- TlFr3F6 in P2_1/c, #14: r2SCAN Tl 6s orbital occupancy per atom 0.6, occupied Tl 6s band center relative to the valence band maximum -4.26 eV, Tl 6p orbital occupancy per atom 0.6, occupied Tl 6p band center relative to the valence band maximum -2.20 eV, F 2p orbital occupancy per atom 5.7, occupied F 2p band center relative to the valence band maximum -1.12 eV
- Al9TaSc2 in P4/mmm, #123: r2SCAN Sc 3d orbital occupancy per atom 2.2, occupied Sc 3d band center relative to the Fermi level -2.26 eV, Ta 5d orbital occupancy per atom 4.4, occupied Ta 5d band center relative to the Fermi level -2.92 eV, Al 3p orbital occupancy per atom 2.2, occupied Al 3p band center relative to the Fermi level -4.07 eV
- Mn6GeSi in P4/mmm, #123: r2SCAN Mn 3d orbital occupancy per atom 5.8, occupied Mn 3d band center relative to the Fermi level -2.76 eV, Ge 4s orbital occupancy per atom 1.5, occupied Ge 4s band center relative to the Fermi level -10.01 eV, Ge 4p orbital occupancy per atom 3.4, occupied Ge 4p band center relative to the Fermi level -4.36 eV
- CeAsO3 in P2_1/c, #14: r²SCAN+U As 4p orbital occupancy per atom 1.8, occupied As 4p band center relative to the valence band maximum -5.41 eV, O 2p orbital occupancy per atom 4.9, occupied O 2p band center relative to the valence band maximum -4.37 eV
- Rh6MnMo in P4/mmm, #123: r2SCAN Mo 4d orbital occupancy per atom 5.0, occupied Mo 4d band center relative to the Fermi level -3.25 eV, Mn 3d orbital occupancy per atom 5.5, occupied Mn 3d band center relative to the Fermi level -2.90 eV, Rh 4d orbital occupancy per atom 8.2, occupied Rh 4d band center relative to the Fermi level -2.98 eV
- LaAu4Sn6 in I-42m: r2SCAN Sn 5s orbital occupancy per atom 1.6, occupied Sn 5s band center relative to the Fermi level -7.06 eV, Sn 5p orbital occupancy per atom 2.6, occupied Sn 5p band center relative to the Fermi level -3.14 eV
- Th2YCs3S6 in C2/m, #12: r²SCAN+rVV10 S 3p orbital occupancy per atom 4.8, occupied S 3p band center relative to the Fermi level -4.36 eV
- Ga2Cu9Sc3 in Immm, #71: r2SCAN Ga 4p orbital occupancy per atom 2.9, occupied Ga 4p band center relative to the Fermi level -3.40 eV
- Sn2AuPtBa in P4/nmm, #129: r2SCAN Sn 5s orbital occupancy per atom 1.6, occupied Sn 5s band center relative to the Fermi level -7.41 eV, Sn 5p orbital occupancy per atom 3.0, occupied Sn 5p band center relative to the Fermi level -2.88 eV
- AlZn2Ir2NiTi3 in Amm2, #38: r2SCAN Zn 3d orbital occupancy per atom 9.9, occupied Zn 3d band center relative to the Fermi level -7.22 eV, Al 3p orbital occupancy per atom 2.5, occupied Al 3p band center relative to the Fermi level -3.43 eV
- Fr2PCl5 in I4mm: r²SCAN+rVV10 P 3p orbital occupancy per atom 2.4, Cl 3p orbital occupancy per atom 5.5, occupied Cl 3p band center relative to the valence band maximum -2.25 eV
- LiHfAl6 in P4/mmm: r2SCAN Hf 5d orbital occupancy per atom 3.5, occupied Hf 5d band center relative to the Fermi level -2.76 eV, Al 3p orbital occupancy per atom 2.2, occupied Al 3p band center relative to the Fermi level -3.90 eV
- La2CCl in R-3m, #166: r2SCAN Cl 3p orbital occupancy per atom 5.4, occupied Cl 3p band center relative to the Fermi level -6.48 eV
- CuRbCsAs in Ama2, #40: r²SCAN+rVV10 Cs 5p orbital occupancy per atom 5.9, occupied Cs 5p band center relative to the valence band maximum -9.77 eV, Rb 4p orbital occupancy per atom 6.0, occupied Rb 4p band center relative to the valence band maximum -12.62 eV, Cu 3d orbital occupancy per atom 9.8, occupied Cu 3d band center relative to the valence band maximum -2.03 eV
- IrScGe in P4/nmm, #129: r2SCAN Ge 4p orbital occupancy per atom 3.1, occupied Ge 4p band center relative to the Fermi level -3.61 eV
- MoUO6 in P2_1/c, #14: r2SCAN O 2p orbital occupancy per atom 4.6, occupied O 2p band center relative to the valence band maximum -2.04 eV